{"formula": "CuHg8Zn7O16", "sg": "C2/m", "xc": "r2SCANh", "crystallographic density D_x [g/cm^3]": 9.44, "formation energy with respect to competing phases [meV per atom]": 73}